First-principles data

When NbCrGaC (P6_3mc, hexagonal) is calculated with DFT (r2SCAN), the atomic volume is 12.7 Å³/atom.
We ran DFT (r2SCAN) on Nb4BSi (P4/mcc) and found that its a is 5.987 Å, its unit-cell parameter c is 5.018 Å, its mass density is 7.579 g/cm^3, its average nearest-neighbour interatomic distance is 2.461 Å and its closest atom–atom distance is 2.452 Å.
When La substituting for Sc (site 1 of 2) in Sc4InSnC2 (P-6m2, hexagonal) (1 of 16 replaced) is calculated with DFT (LDA), the density of states within about 0.4 eV of the Fermi energy is 0.540 states/eV per atom.
We ran vdW-DF2 on CoRu8 (C2/m) and found that its density of states within about 0.4 eV of the Fermi energy is 1.170 states/eV per atom.
When a 2D form of PtTa2S2Se4 (C2/m, monoclinic) (1L) is calculated with rev-vdW-DF2, the density of states within about 0.2 eV of the Fermi energy is 0.170 states/eV per atom.
When S substituting for P (next to 2 Ga and 2 In) in InGaPAs (Pmm2) (1 in 8) is calculated with DFT (r2SCAN) (remark: doubtful), the substitutional energy is 0.29 eV.
We ran DFT (PBEsol) on La4ZnAl2 (R-3m, rhombohedral) (remark: without LO-TO splitting) and found that its highest-frequency Γ mode without LO–TO splitting is 229 1/cm.
When Mg substituting for Pb in Sc3BPb (R-3m) (1 in 7) is calculated with DFT (r2SCAN), the substitutional energy is 2.55 eV.
We ran PET-OMat-S+D3(BJ) (machine-learned potential) on the (110) face of K2NaRhF6 (Fm-3m, cubic) (t_film = 8.9 Å) and found that its surface energy γ is 0.63 J/m².
When Pt substituting for Ir (4-fold site) in Mg2Ir5CuB2 (P4/mbm, tetragonal) (1 of 20 replaced) is calculated with r2SCAN+SOC (remark: doubtful), the density of states within about 0.4 eV of the Fermi energy is 0.445 states/eV per atom.
When Na2In2SiS6 (Cc, monoclinic) is calculated with DD-r2SCANH, the calculated widest DOS gap near the Fermi level E_F is 4.435 eV and the calculated gap between the highest occupied and lowest unoccupied levels is 4.435 eV. Experiment gives it a band gap of 3.27 eV (monoclinic).
When GeSiC3 (Cm, monoclinic) is calculated with rSCAN, the density of states within about 0.4 eV of the Fermi energy is 0.126 states/eV per atom.
We ran DFT (r2SCAN) on neutral antisite S on the Te sublattice in Ge2TeS2 (Cc, monoclinic) (30-atom supercell) and found that its mean outward NN displacement Δr around the defect is -0.093 Å and its displacement d_max of the most displaced host atom is 0.285 Å.
We ran r2SCAN+D3(BJ)-ATM on AgCd2AlS4 (I-42m, tetragonal) and found that its m_e* is 0.21 m₀.
When S substituting for Te (3-fold site) in In3Te4 (R-3m, rhombohedral) (1 of 16 replaced) is calculated with HSE06+D3(BJ), the substitutional energy is -0.49 eV.
When Se substituting for At (2-fold site) in a sheet of LaAt3 (1 of 24 replaced) is calculated with SOGGA (remark: doubtful), the vacuum work function is 5.41 eV.
We ran WC on the (11-20) surface of TiPd4Al3 (R-3m) (8.7 Å film) and found that its vacuum work function is 4.39 eV.
When Sr substituting for La in double perovskite NaLa2RuO6 (1 of 8 replaced) is calculated with DFT (r2SCAN) (remark: not the ground state), the a is 5.604 Å, the cell parameter along the b axis is 5.920 Å, the unit-cell parameter c is 9.754 Å, the mean distance between the dopant and its 8 nearest neighbours is 2.657 Å and the lattice volume change on a per-atom basis is -0.139 %.
We ran hybrid DFT (HSE06) on a neutral Sb monovacancy (site 2 of 6) in ordered In0.125Ga0.875Sb (Pmm2, orthorhombic) (32-atom supercell) and found that its calculated gap between the highest occupied and lowest unoccupied levels is 0.000 eV.
We ran hybrid DFT (HSE06) on Ru substituting for Fe in L12 Fe3Ga (Pm-3m) (1 in 24) and found that its density of states within about 0.4 eV of the Fermi energy is 0.363 states/eV per atom, its spin polarisation near the Fermi level is -39.58 %, its cell spin magnetic moment is 61.75 Bohr magnetons and its largest atomic spin magnetic moment is 2.905 Bohr magnetons.
When a neutral Ag monovacancy in Ba3MgAg2 (P4/mmm, tetragonal) (24-atom host supercell, chemical potentials taken from the elemental phases) is calculated with r2SCAN+SOC, the energy of formation is 0.52 eV.
When W substituting for Rh in Ti2Rh (I4/mmm, tetragonal) (1 of 9 replaced) is calculated with hybrid DFT (HSE06), the substitutional energy is 2.99 eV.
We ran hybrid DFT (HSE06) on a neutral O vacancy (6-fold site) in BaNi2Sn2O7 (I4/mmm) (24-atom cell) (remark: not the ground state) and found that its density of states within about 0.4 eV of the Fermi energy is 0.001 states/eV per atom, its cell spin magnetic moment is 8 Bohr magnetons and its largest atomic spin magnetic moment is 1.754 Bohr magnetons.
When the (100) face of Sc2ZrGa2 (P4/mbm, tetragonal) (t_film = 11.4 Å) is calculated with r2SCAN+SOC, the density of states within about 0.2 eV of the Fermi energy is 1.128 states/eV per atom.
When the (100) surface of Ti2RuCoSi2 (Pmn21) (7.6 Å film) is calculated with mTASK, the density of states within about 0.2 eV of the Fermi energy is 0.615 states/eV per atom.
We ran hybrid DFT (HSE06) on V2Al3 (C2/m, monoclinic) and found that its density of states within about 0.4 eV of the Fermi energy is 0.263 states/eV per atom.
When a neutral Sn vacancy (6-fold site) in Co3Sn2S2 (R-3m) (28-atom cell) is calculated with WC, the density of states within about 0.4 eV of the Fermi energy is 0.576 states/eV per atom, the cell spin magnetic moment is 0.000 Bohr magnetons and the largest atomic spin magnetic moment is 0.000 Bohr magnetons.
When the (010) face of orthorhombic-I HfO2 (Pbca, orthorhombic) (t_film = 15.0 Å) is calculated with DFT (r2SCAN), the E_vac − E_CBM is 3.06 eV. In experiments on HfO2 (phase not stated), the electron affinity is 2.5 eV.
When ordered PdPtSi0.5Ge0.5 (Imma, orthorhombic) is calculated with SOGGA, the density of states within about 0.4 eV of the Fermi energy is 0.207 states/eV per atom and the PdPtGe–PdPtSi mixing energy (P4/nmm endmembers as reference) is 4.103 meV/atom.
When MnFe6Co7 (P2/m) is calculated with PBEsol+DMFT, the maximum dynamically screened moment of a d shell in the paramagnetic state is 2.561 Bohr magnetons and the maximum short-time (τ = 0) d-shell moment is 3.034 Bohr magnetons.
When the (010) face of Rb2PdO2 (Immm, orthorhombic) (t_film = 9.2 Å) is calculated with hybrid DFT (HSE06), the average nearest-neighbour interatomic distance is 2.361 Å, the distance between the top and bottom atomic planes of the slab is 8.380 Å and the closest atom–atom distance is 2.022 Å.
We ran PET-OMat-S (machine-learned potential) on FeCo2Ni (P4mm, tetragonal) (remark: without LO-TO splitting) and found that its highest-frequency Γ mode without LO–TO splitting is 275 1/cm.